Compound	Space group	Functional	Result
Li₂B₂Se₅	C2/c	r2SCAN meta-GGA	E above hull 0.0 meV per atom; crystal binding energy relative to isolated atoms 3.74 eV/atom; density 4.27 g cm⁻³
Al₂IrFe	P4/mmm	r2SCAN meta-GGA	average Fe Bader charge -1.23 e; average Ir Bader charge -2.58 e; average Al Bader charge 1.90 e